{"formula": "otherwise H-saturated Si(110) surface", "case": "band of the Si-H stretch of SiH bonded to three Si (one mode per cell) beside the reacting site before the step SbH3(g) → SbH2* + H* (at two bonded surface atoms (bare Si and bare Si)), in-plane cell area of 1.3 nm²", "xc": "PBEsol", "remark": "not checked against measurements", "surface-normal component of the infrared intensity per cell [km/mol]": 6.1}
{"formula": "hydroxylated monoclinic HfO2(-111), with 2.3 terminal OH and 2.3 bridging OH per nm²", "case": "band of the C-C stretch of CH3 bonded to C (mixed with the rock of CH3 bonded to C; bend of CH bonded to two C and Ru; the lower in wavenumber of 2 such; one mode per cell) at the reacting site after the step O-H* + Ru(EtCp)(dmpd) → O-Ru(EtCp)* + Hdmpd (dmpd = 2,4-dimethylpentadienyl), 1.3 nm² cell", "xc": "PBEsol", "remark": "not checked against measurements; the product may have lower forms", "surface-normal component of the infrared intensity per cell [km/mol]": 0.1}